1. amorphous HfO2 surface bearing 6.7 OH groups per nm², reaction [C5HF6O2]* + HfCp(NMe2)3 → NMe2* + [C5HF6O2]Hf(C5H5)(NMe2)2* (HfCp(NMe2)3 = (cyclopentadienyl)tris(dimethylamido)hafnium) at a full inhibitor layer of hexafluoroacetylacetone (enol) (bound by Hhfac + OH* → C5HO2F6* + H2O; 2.5 per nm²), 1.19 nm² slab cell, gas phase at 10 Pa: transition-state theory on optB88-vdW//r2SCAN+rVV10 (remark: not checked against measurements; from a constrained structure, not a true saddle; one patch of a glass that a learned potential made; the final products' energy is unknown; with estimated vibrations) log10 of net reaction events per site per second at 150 °C, disregarding competing reactions -47.0, log10 of net reaction events per site per second at 250 °C, disregarding competing reactions -39.4, log10 of net reaction events per site per second at 350 °C, disregarding competing reactions -34.2
2. clean Cu(111), reaction RuO4 → RuO4* (between the inhibitors) at a full inhibitor layer of aniline (bound by aniline → C6H6N* + ½ H2; 5.4 per nm²), less one molecule per cell,, 1.48 nm² slab cell, gas phase at 10 Pa: transition-state theory on optB88-vdW//r2SCAN+rVV10 (remark: not checked against measurements; from a constrained structure, not a true saddle; the adsorbed precursor is ionized, so this holds only at about one per cell; the top may be a constrained point on the way into the layer; with estimated vibrations) log10 of net reaction events per site per second at 150 °C, disregarding competing reactions -5.5, log10 of net reaction events per site per second at 250 °C, disregarding competing reactions -4.4, log10 of net reaction events per site per second at 350 °C, disregarding competing reactions -3.5
3. amorphous Si3N4 with 4.3 NH2 and 4.3 NH per nm², reaction N-H* + HfCp(NMe2)3 → N-Hf(C5H5)(NMe2)2* + HNMe2 (HfCp(NMe2)3 = (cyclopentadienyl)tris(dimethylamido)hafnium) at a full inhibitor layer of methanesulfonic acid (bound by MeSO3H + NH2* → CH3SO3* + NH3; 3.4 per nm²), 1.16 nm² cell, gas at 10 Pa: transition-state theory on r2SCAN+rVV10 (remark: not checked against measurements; a spectator ligand has slipped on or left its metal; from a constrained structure, not a true saddle; its edge-sharing tetrahedra may be unusually reactive; one patch of a glass that a learned potential made; the slab has a lower form; with estimated vibrations) log10 of net reaction events per site per second at 150 °C, disregarding competing reactions -25.1, log10 of net reaction events per site per second at 250 °C, disregarding competing reactions -21.2, log10 of net reaction events per site per second at 350 °C, disregarding competing reactions -18.4
4. SiOCH model surface of methylated a-SiO2 (2.8 Si-CH3/nm², 1.4 OH/nm²), reaction Ru(PhEt)(Et-chd) → Ru(PhEt)* + Et-chd (Ru(PhEt)(Et-chd) = (1-ethyl-1,4-cyclohexadiene)(ethylbenzene)ruthenium) at a full inhibitor layer of butylphosphonic acid (bound by BuPO3H2 + OH* → PC4H10O3* + H2O; 0.7 per nm²), 1.45 nm² slab cell, gas phase at 10 Pa: transition-state theory on optB88-vdW//r2SCAN+rVV10 (remark: not checked against measurements; no saddle was found; one patch of a glass that a learned potential made; the products lie above the transition state; the slab may have a lower form; with estimated vibrations) log10 of net reaction events per site per second at 150 °C, disregarding competing reactions -36.6, log10 of net reaction events per site per second at 250 °C, disregarding competing reactions -29.6, log10 of net reaction events per site per second at 350 °C, disregarding competing reactions -24.8
5. amorphous Al2O3 surface bearing 7.2 OH groups per nm², reaction O-H* + HfCl4 → O-HfCl3* + HCl at a full inhibitor layer of ethanol (bound by EtOH + OH* → C2H5O* + H2O; 5.4 per nm²), 1.11 nm² slab cell, gas phase at 10 Pa: transition-state theory on r2SCAN+rVV10 (remark: not checked against measurements; one patch of a glass that a learned potential made; the slab has a lower form; with estimated vibrations) log10 of net reaction events per site per second at 150 °C, disregarding competing reactions -1.0, log10 of net reaction events per site per second at 250 °C, disregarding competing reactions -0.8, log10 of net reaction events per site per second at 350 °C, disregarding competing reactions -0.7
6. clean Ru(0001), reaction MoO2Br2 → MoO2Br* + Br*, 1.01 nm² slab cell, gas phase at 10 Pa: transition-state theory on rev-vdW-DF2//r2SCAN+rVV10 (remark: this method missed its lab check on sticking probabilities; an upper limit; no saddle was found; the adsorbed molecule has a nearly broken bond) log10 of net reaction events per site per second at 150 °C, disregarding competing reactions 4.2, log10 of net reaction events per site per second at 250 °C, disregarding competing reactions 4.1, log10 of net reaction events per site per second at 350 °C, disregarding competing reactions 4.1, log10 of net reaction events per site per second at 450 °C, disregarding competing reactions 4.1
7. clean W(110), reaction [C3H7O]* + Mo(CO)6 → [C3H7O]Mo(CO)5* + CO at a full inhibitor layer of isopropanol (bound by iPrOH → C3H7O* + ½ H2; 4.0 per nm²), less one molecule per cell,, 1.48 nm² slab cell, gas phase at 10 Pa: transition-state theory on r2SCAN+rVV10 (remark: not checked against measurements; from a constrained structure, not a true saddle; other bonds change too; the top may be a constrained point on the way into the layer; with estimated vibrations) log10 of net reaction events per site per second at 150 °C, disregarding competing reactions -5.5, log10 of net reaction events per site per second at 250 °C, disregarding competing reactions -4.9, log10 of net reaction events per site per second at 350 °C, disregarding competing reactions -4.4
8. clean Mo(110), reaction Hf(NMe2)4 → C8H23HfN4* + H* (by C-H scission; Hf(NMe2)4 = tetrakis(dimethylamido)hafnium) at a full inhibitor layer of trimethoxy(propyl)silane (bound by Si(nPr)(OMe)3 → SiC5H13O2* + CH2O* + ½ H2; 2.0 per nm²), less one molecule per cell,, 1.54 nm² slab cell, gas phase at 10 Pa: transition-state theory on rev-vdW-DF2//r2SCAN+rVV10 (remark: not checked against measurements; assumes that the H is carried off; with estimated vibrations) log10 of net reaction events per site per second at 150 °C, disregarding competing reactions -1.0, log10 of net reaction events per site per second at 250 °C, disregarding competing reactions -2.0, log10 of net reaction events per site per second at 350 °C, disregarding competing reactions -2.6
9. Si(100)-(2×1), with one H on each dimer atom, reaction Si-H* + Si2Cl6 → Si-Cl* + SiH(SiCl3)Cl2, 1.18 nm² cell, gas at 10 Pa: transition-state theory on r2SCAN+rVV10 (remark: this method missed its lab check on sticking probabilities) log10 of net reaction events per site per second at 150 °C, disregarding competing reactions -13.9, log10 of net reaction events per site per second at 250 °C, disregarding competing reactions -11.4, log10 of net reaction events per site per second at 350 °C, disregarding competing reactions -9.6, log10 of net reaction events per site per second at 450 °C, disregarding competing reactions -8.4
10. clean C54-TiSi2(001) surface, reaction MoCl5 → MoCl3* + Cl* + Cl* (in which further bonds part too), 1.57 nm² slab cell, gas phase at 10 Pa: transition-state theory on optB88-vdW//r2SCAN+rVV10 (remark: r2SCAN+rVV10 missed its lab check on sticking probabilities; other bonds change too; the slab has a lower form) log10 of net reaction events per site per second at 150 °C, disregarding competing reactions 4.2, log10 of net reaction events per site per second at 250 °C, disregarding competing reactions 4.1, log10 of net reaction events per site per second at 350 °C, disregarding competing reactions 4.0, log10 of net reaction events per site per second at 450 °C, disregarding competing reactions 3.9
11. amorphous Ta2O5 surface bearing 4.7 OH groups per nm², reaction Ru(acac)2(CO)2 → Ru(acac)(CO)2* + acac* (Ru(acac)2(CO)2 = bis(acetylacetonato)dicarbonylruthenium), 1.27 nm² slab cell, gas phase at 10 Pa: transition-state theory on HSE06-D3(BJ)//r2SCAN+rVV10 (remark: r2SCAN+rVV10 missed its lab check on sticking probabilities; crowded by its periodic images; from a constrained structure, not a true saddle; one patch of a glass that a learned potential made; the product can fall back, so it assumes a further step that takes 1 s; the slab has a lower form; with estimated vibrations) log10 of net reaction events per site per second at 150 °C, disregarding competing reactions -15.3, log10 of net reaction events per site per second at 250 °C, disregarding competing reactions -12.5, log10 of net reaction events per site per second at 350 °C, disregarding competing reactions -12.9, log10 of net reaction events per site per second at 450 °C, disregarding competing reactions -13.4